Within r²SCAN+rVV10, trigonal InCdTlBr6 [P312] is found to have an average volume per atom of 33.7 A^3/atom.
Within LC-ωPBE, tetragonal VRb2F4 [I4/mmm] (under biaxial strain of +1% in the (001) plane, other dimensions fixed) is found to have a magnetic moment per atom of 0.00 Bohr magnetons per atom.
rhombohedral SnInCu [R-3m] was studied in r²SCAN+SOC, where its formation energy per atom equals -0.01 eV per atom.
Within HSE06, rhombohedral Ru3WC4 [R3m] is found to have a bulk modulus of 231 GPa.